{"compound": "indium zinc oxide (amorphous, 1 In per 5 Zn)", "system": "Zn atom (bonded to 4 O; 3.66 Å from the defect) at interstitial H (charge -1; as H on metal; nearest metals Zn at 1.6 Å, In at 1.9 Å, Zn at 2.2 Å, Zn at 3.1 Å and In at 3.2 Å)", "method": "r²SCAN", "remark": "not checked against measurements; a learned potential made the glass; usually not the lowest form at this charge; includes a lasting rearrangement of the glass; without the cell's charged background, about 0.2 eV higher per unit of positive charge; with the core hole its sign may differ", "initial-state Zn 1s binding energy relative to the average for zinc in the defect-free film [eV]": -0.29, "initial-state Zn 1s core-level shift (CLS) from the same atom's binding energy in the pristine structure [eV]": -0.26}
{"compound": "adsorbed Ni monomer on the clean (0001) surface of beta-Si₃N₄", "method": "rev-vdW-DF2", "remark": "the same calculation in r2SCAN+rVV10 missed its lab check on metal adatoms; the program warned about an electronic state; functionals disagree on its spin; the surface is metastable, as it has a lower form", "E_ads (vs. isolated atom, negative = bound) [eV]": -4.534}
{"compound": "monoclinic zirconia", "system": "N interstitial, total spin moment of 0 μB in the -1 charge state and 1 μB in the -2 charge state", "method": "DD-r2SCAN", "remark": "a lower electronic state was found; one charge is never the lowest (negative U); one vibration describes it poorly; the carrier changes its orbital on the way; the host also self-traps holes; such barriers missed their lab check, and real ones can be far lower", "classical barrier to hole trapping by the defect in charge state -2, from configuration-coordinate curves [eV]": 0.99}
{"compound": "*CH₂C(CH₂)NH → *CH₂C(CH₂)N + *H on the Hf/N-terminated HfN(100) facet", "method": "rev-vdW-DF2", "remark": "this method missed its lab check", "transition-state energy relative to the adsorbed reactant [eV]": 1.51}
{"compound": "aqueous-phase rupture of the Ti–O linkage in Ti(OH)₃-OTi(OH)₃, a cluster mimicking TiO₂, by HF₂⁻ in the presence of NH₄⁺", "system": "route starting with metal binding of the new group, in 1 M pre-associated etchant with 3 extra explicit solvent waters", "method": "ωB97M-V/SMD//B3LYP-D4", "remark": "this method missed its lab check; includes the metal's uptake of water; the metal may hold too few waters; forms with a further bridge, which can be much lower, were left out", "G(reactant complex) − G(separated reactants) at 25 °C [kJ/mol]": 3.5, "free energy of TS1 (Ti–F formation with H transfer) relative to the isolated reactants at 25 °C [kJ/mol]": 6.0, "ΔG of the first intermediate (bond unbroken, new non-aqua ligand on the metal) vs. separated reactants at 25 °C [kJ/mol]": -31.4, "G(TS2) − ΣG(isolated reactants) for the Ti–F bond-forming step at 25 °C [kJ/mol]": -18.6, "G(INT2) − G(separated reactants) at 25 °C (bond intact, new non-aqua ligand on the metal) [kJ/mol]": -69.1, "G(TS3, H transfer) − G(isolated reactants) at 25 °C [kJ/mol]": -9.8}
{"compound": "monoclinic HfO2", "space_group": "P21/c", "system": "Sc on Hf's site next to Si on Hf's site, charge -2, spin 1/2, about C1 symmetry, nucleus: O with 3 Hf at 2.07 to 2.13 Å, 2.8 Å from the atom with the most spin", "method": "HSE", "spin-up minus spin-down p occupation in the atom's PAW sphere [electrons]": 0.019}
{"compound": "V_O carrying 2 extra H atoms near the Si₄O₅N₂/Si(001) heterointerface", "system": "a-Si₄O₅N₂ side of interface 1, d = 4.7 Å", "method": "HSE", "remark": "one site in one model; the passivant doesn't stay bonded at the defect; the defect moves or rebonds away from this site; its rebonding leaves an atom further out short of a bond; this method missed its lab check", "A_iso(29Si) of the atom with the highest spin population, q = +3 [MHz]": -1081.7}
{"compound": "gaseous MeNO2", "system": "name: nitromethane", "method": "binary-encounter-Bethe (BEB) theory on G0W0 levels//ωB97X-D3(BJ)", "remark": "not checked against measurements", "Maxwell-averaged electron ionisation rate coefficient ⟨σv⟩ at Te = 2 eV [m³/s]": 7.3e-17, "Maxwell-averaged electron ionisation rate coefficient ⟨σv⟩ at Te = 3 eV [m³/s]": 7.8e-16, "Maxwell-averaged electron ionisation rate coefficient ⟨σv⟩ at Te = 5 eV [m³/s]": 6.3e-15, "Maxwell-averaged electron ionisation rate coefficient ⟨σv⟩ at Te = 10 eV [m³/s]": 4e-14}